## Cu(111) (clean surface), reaction Ru(EtCp)2 → C14H17Ru* + H* (by C-H scission; Ru(EtCp)2 = bis(ethylcyclopentadienyl)ruthenium) at a full inhibitor layer of p-toluidine (bound by toluidine → C7H8N* + ½ H2; 4.0 per nm²), in-plane cell area 1.48 nm²
r2SCAN+rVV10 results
Bader charge of the reacting Cu atom at the transition state: 0.17 e
Bader charge of the reacting C atom at the transition state: -0.18 e
Bader charge of the reacting H atom at the transition state: -0.14 e